When CuZn₃W₄O₁₆ (P2) is calculated with DFT (r2SCAN) (remark: elastically unstable), the single-crystal elastic constant C11 is 336 GPa, the single-crystal elastic constant C12 is 127 GPa, the single-crystal elastic constant C13 is 121 GPa, the single-crystal elastic constant C22 is 195 GPa, the single-crystal elastic constant C23 is 92.6 GPa and the single-crystal elastic constant C33 is 230 GPa.
We ran DFT (r2SCAN) on GdAlO₃ (R-3c) and found that its 2p orbital population per O atom (occupied states) is 5.0 and its centroid of the occupied O 2p PDOS (E_VBM = 0) is -2.25 eV.
We ran r2SCAN+rVV10 on SrCa₃Pb₂Te₆ (C2/m) and found that its average Bader volume per Sr atom is 20.3 Å^3, its average Bader volume per Ca atom is 15.0 Å^3, its average Bader volume per Pb atom is 27.3 Å^3 and its average Bader volume per Te atom is 47.5 Å^3.
When B₈O (P2₁/m) is calculated with DFT (r2SCAN), the me*[010] is 0.89 m0, the electron effective mass at 2° from the a axis is 1.3 m0 and the me* at 2° from the ab-plane normal is 34 m0.
When ScZr₂Ni₃ (P4/mmm) is calculated with DFT (r2SCAN) (remark: metallic, and in good metals electrons carry most of the heat), the Pugh ratio (K/G) is 3.32, the longitudinal wave velocity is 5.01 km/s, the transverse acoustic velocity is 2.32 km/s, the Debye-averaged speed of sound is 2.62 km/s, the TD is 308 K and the amorphous limit of the lattice thermal conductivity is 0.84 W/m·K.
We ran r2SCAN+rVV10 on (C₄H₁₀O₂N)Cl·H₂O (P1) and found that its calculated energy gap is 5.48 eV.
We ran DFT (r2SCAN) on MoPt₂Cu (P4/mmm) and found that its mean Bader effective charge QB of Mo is 0.96 e, its mean Bader effective charge QB of Pt is -0.64 e and its mean Bader effective charge QB of Cu is 0.31 e.
We ran DFT (r2SCAN) on BaAu₃Ga₄ (P4/mmm) and found that its absolute value of the nuclear quadrupole coupling constant of gallium is 14.8 MHz and its highest-frequency Ga NQR line is 8.09 MHz.